According to DFT (PBEsol), a neutral Au vacancy (VAu) in TiAuAl₂ in P4/mmm (supercell size: 32 atoms, reference: pure elements) has an energy of formation of 2.7 eV. At the r2SCAN meta-GGA level, a neutral Si vacancy (VSi) (4-fold site) in YNi₃Si₃ in I4/mmm (supercell size: 28 atoms, reference: pure elements) shows an energy of formation of 2.4 eV. At the MS1 level, a neutral Zn vacancy (site 3 of 5) in HgZn5S6 in P3m1 (36-atom cell, from the pure elements) (remark: doubtful: it includes the strain energy of another functional's geometry) shows an energy of formation of 4.1 eV. According to r2SCAN meta-GGA, neutral antisite Hg on the Si sublattice (HgSi) in Cu₂HgSiSe₂Te₂ in Fmm2 (supercell size: 32 atoms, reference: pure elements) has an energy of formation of 0.9 eV. At the MACE-MPA-0 (machine-learned potential) level, a neutral Si-on-Pd antisite in Hf3PdNiSi3 in Amm2 (48-atom cell, from the pure elements) shows an energy of formation of 1.1 eV. According to PET-OMAD-S (machine-learned potential), a neutral Ga vacancy (site 1 of 3) in Sr3Ag2Ga7 in C2/m (36-atom cell, from the pure elements) has an energy of formation of 1.3 eV. According to MACE-MPA-0 (machine-learned potential), a neutral Se interstitial in Ni2Se3 in R-3c (30-atom cell, Ni-rich) has an energy of formation of 2.2 eV. According to rVV10, neutral antisite Ti on the Ag sublattice (TiAg) in TiAgAl₂ in P4/mmm (supercell size: 32 atoms, reference: pure elements) (remark: doubtful: it includes the strain energy of another functional's geometry) has an energy of formation of -0.1 eV. According to r2SCAN+D3(BJ), a neutral Nb-on-Ag antisite (site 2 of 3) in Ag6TaNbS8 in P-4m2 (32-atom cell, from the pure elements) has an energy of formation of 0.2 eV. According to SOGGA, a neutral Kr interstitial in FrSrF3 in Pm-3m (35-atom cell, from the pure elements) (remark: doubtful: it includes the strain energy of another functional's geometry) has an energy of formation of 1.6 eV. According to r2SCAN meta-GGA, neutral antisite Ga on the Te sublattice (GaTe) in Ga₂STe₂ in Imm2 (supercell size: 35 atoms, reference: pure elements) has an energy of formation of 2.0 eV. According to vdW-DF-C09, a neutral C vacancy in CrMn2C in Cmcm (24-atom cell, from the pure elements) (remark: doubtful: it includes the strain energy of another functional's geometry) has an energy of formation of 1.1 eV. According to r2SCAN meta-GGA, neutral antisite Sn on the Ag sublattice (SnAg) in AgSn₂ in I4/mmm (in the silver-rich limit, using a cell of 27 atoms) has an energy of formation of 0.1 eV. According to r2SCAN+D3(BJ), a neutral Ag vacancy (VAg) (site 2 of 2) in Ag₂GaSnSe₄ in I4̄ (supercell size: 40 atoms, reference: pure elements) has an energy of formation of -0.5 eV. According to PET-MAD-S 1.6 (machine-learned potential), a neutral Pt interstitial (Ptᵢ) in ordered PtS₀.₈Se₁.₂ in P3̄m1 (supercell size: 60 atoms, reference: pure elements) (remark: doubtful: it includes the strain energy of another functional's geometry) has an energy of formation of 1.8 eV. According to r2SCAN meta-GGA, a neutral O interstitial in Mo2Si in I4/mcm (24-atom cell, Si-rich) has an energy of formation of 0.0 eV. At the r2SCAN meta-GGA level, a neutral O interstitial defect (Oᵢ) in MnCoNi₆ in C2/m (supercell size: 32 atoms, reference: pure elements) shows an energy of formation of -0.3 eV. According to r2SCAN meta-GGA, a neutral N vacancy (VN) (next to 2 Ga and 2 In) in ordered In₀.₂₅Ga₀.₇₅N in Pmm2 (supercell size: 32 atoms, reference: pure elements) has an energy of formation of 2.6 eV. At the r2SCAN meta-GGA level, a neutral Pb vacancy (VPb) in PbSnS₂ in P1̄ (supercell size: 32 atoms, reference: pure elements) (remark: doubtful: the cells may differ in a second way, such as a distortion that only some of them made, so their differences needn't come from the stated change) shows an energy of formation of 0.8 eV. According to r2SCAN meta-GGA, a neutral Ir vacancy (site 3 of 4) in Nb2CrIr9 in P4/mmm (48-atom cell, from the pure elements) has an energy of formation of 3.0 eV. According to r2SCAN+D3(BJ)-ATM+SOC, a neutral Hf vacancy (VHf) in ScHfZr₆ in Amm2 (supercell size: 32 atoms, reference: pure elements) (remark: doubtful: it includes the strain energy of another functional's geometry) has an energy of formation of 2.8 eV. According to DFT (PBEsol), a neutral N interstitial defect (Nᵢ) in La₂Sn₅ in P2/m (in the lanthanum-rich limit, using a cell of 28 atoms) has an energy of formation of -0.1 eV. At the r2SCAN+SOC level, a neutral S vacancy (VS) (site 1 of 2) in ordered CdS₀.₂₅Se₀.₇₅ in P3m1 (supercell size: 48 atoms, reference: pure elements) (remark: doubtful: it includes the strain energy of another functional's geometry) shows an energy of formation of 3.2 eV. At the PET-OMat-S (machine-learned potential) level, a neutral Al vacancy (next to 4 Cu and 4 Ni) in Ni3CuAl4 in Pmmm (32-atom cell, from the pure elements) shows an energy of formation of 1.6 eV. At the HSE06+D3(BJ) level, a neutral In interstitial (Inᵢ) in ordered In₀.₇₅Ga₀.₂₅Se₀.₈₇₅S₀.₁₂₅ in P3m1 (supercell size: 48 atoms, reference: pure elements) (remark: doubtful: it includes the strain energy of another functional's geometry) shows an energy of formation of 1.4 eV. According to r2SCAN meta-GGA, a neutral O vacancy (VO) (3-fold site) in SiBi₃O₇ in P6₃ (supercell size: 44 atoms, reference: pure elements) has an energy of formation of -0.4 eV. At the r2SCAN+rVV10 level, a neutral Li interstitial defect (Liᵢ) in PbCd₅S₃Se₃ in Cm (supercell size: 36 atoms, reference: pure elements) (remark: doubtful: it includes the strain energy of another functional's geometry) shows an energy of formation of -0.6 eV. At the SevenNet-l3i5+D3(BJ) (machine-learned potential) level, a neutral S vacancy (VS) (6-fold site) in ordered BiSbS₁.₅Te₁.₅ in C2/m (supercell size: 30 atoms, reference: pure elements) shows an energy of formation of 2.2 eV. According to DFT (PBEsol), a neutral La vacancy (VLa) in LaY₃Te₄ in Cmmm (supercell size: 32 atoms, reference: pure elements) has an energy of formation of 1.0 eV. According to DFT (PBEsol), neutral antisite Na on the Sr sublattice (NaSr) in Na₂SrPbCl₆ in R3 (supercell size: 40 atoms, reference: pure elements) has an energy of formation of 4.4 eV. At the r2SCAN+SOC level, a neutral Cu interstitial defect (Cuᵢ) in ScIn₂S₄ in Imma (supercell size: 28 atoms, reference: pure elements) (remark: doubtful: it includes the strain energy of another functional's geometry) shows an energy of formation of 0.3 eV. At the DFT (PBEsol) level, neutral antisite Si on the Ge sublattice (SiGe) (site 2 of 8) in SnGe₄Si in Pm (supercell size: 24 atoms, reference: pure elements) shows an energy of formation of 0.0 eV.